uncovered Au(111) substrate, recoil ejection of Au from the surface, 0.87 nm² cell at 0 K, one run after an energy transfer of 4.587 eV knocks the outermost Au outward along the normal, initially 9 Au–Au bonds to the surface; r2SCAN molecular dynamics; force pulling the Au back (at 24.65 fs) 0.78 eV/Å; force pulling the Au back (at 51.46 fs) 1.28 eV/Å; force pulling the Au back (at 75.64 fs) 1.58 eV/Å; force pulling the Au back (at 108.41 fs) 1.65 eV/Å; force pulling the Au back (at 144.41 fs) 1.41 eV/Å; force pulling the Au back (at 192.41 fs) 1.05 eV/Å